First-principles data

WTe2, sheet | HSE06 | calculated band gap 0.00 eV
TiWCo4 (F-43m) | PBEsol (remark: doubtful) | net moment 0.21 μB per atom
InGaAl₂Sb₄ (P1), 54% unlike-species pairs, P1 ordering | PET-OMat-S (machine-learned potential) | energy relative to the Cm order with 46% unlike pairs 4.017 meV/atom
wolframite-type NiWO₄, opposite spins on successive (001) layers | BLYP | net moment 0.00 μB per atom
YCoGa₅ (P4/mmm) | r2SCAN | density of states within about 0.2 eV of the Fermi level 0.263 states/eV per atom
ordered MoS₀.₅Se₁.₅ (P6̄m2), (0001) plane strained biaxially by -0.75% | HSE06@PBE | calculated smallest direct gap 1.604 eV
Mn₂FeZnC (P4/mmm), under uniaxial strain of -0.8% in the [001] direction | PBE | calculated band gap 0.00 eV
Ba₃V₂O₇ (I4/mmm) | SevenNet-0 (machine-learned potential) | shear modulus (Hill average) 46.46 GPa | Young's modulus (Hill average) 118.9 GPa | elastic constant C11 146.6 GPa | elastic constant C12 60.79 GPa | elastic constant C13 58.80 GPa | elastic constant C33 160.7 GPa
ordered Ta₀.₅Nb₀.₅N (Pmm2) | PBE (remark: without LO-TO splitting) | top optical phonon 572 cm⁻¹
Mg₂CdHg₂Se₅ (I4̄m2) | LDA (remark: without LO-TO splitting) | top optical phonon 306 cm⁻¹
MnNiP (P-62m), -1.6% biaxial strain in the (0001) plane | PBE+rVV10L | calculated band gap 0.00 eV
ThPt2Ge2 (P4/nmm), -1% biaxial strain in the (001) plane | r2SCAN+D3(BJ) | density of states within about 0.2 eV of the Fermi level 0.358 states/eV per atom | mean in-plane stress, positive in tension -1.760 GPa